PBEsol+D3 run on alpha-cristobalite silicon(IV) oxide, under +3% shear between [001] and [110] finished: electron effective mass = 0.60 m₀ [experiment: SiO2 (amorphous): electron mass 0.5 m_e (film, tunnelling effective mass, thermally grown thin oxide, Fowler-Nordheim tunnelling)]
DFT (r2SCAN) run on SrCaPb2Te4 (space group Imma), ordering with Imma symmetry, 62% of pairs unlike finished: electron effective mass = 0.16 m₀
DFT (r2SCAN) run on Sn2Ge3STe4 (space group C2/m) (remark: doubtful: the gap is so narrow that the bands may be inverted) finished: electron effective mass = 0.08 m₀
DFT (r2SCAN) run on InS (indium(II) sulfide) (space group Pnnm), +3% uniaxial strain parallel to [100] finished: electron effective mass = 0.42 m₀ [experiment: unstrained InS (orthorhombic, Pnnm): electron mass 0.4 m_e]
TM run on C22H12N2O2S (space group P-1), at a pressure of 4 GPa (remark: doubtful) finished: electron effective mass = 4.15 m₀
optB88-vdW run on layered hexagonal MgMoN2, +1.5% biaxial strain parallel to (0001) finished: electron effective mass = 0.58 m₀
r2SCAN+D3(BJ) run on C2H6Cl2STe (space group P21) finished: electron effective mass = 2.32 m₀
DFT (LDA) run on cubic PSN finished: electron effective mass = 0.27 m₀
DFT (r2SCAN) run on SnSi2O6 (space group C222), +2.4% biaxial strain parallel to (001) finished: electron effective mass = 0.62 m₀
DFT (r2SCAN) run on KCdCO3F (space group P-6m2), at 3 GPa finished: electron effective mass = 0.44 m₀
DFT-PBEsol run on ScLu2TaO7 (space group Cmcm) finished: electron effective mass = 1.01 m₀
DFT (r2SCAN) run on Ga2B4N3As3 (space group Amm2) finished: electron effective mass = 0.46 m₀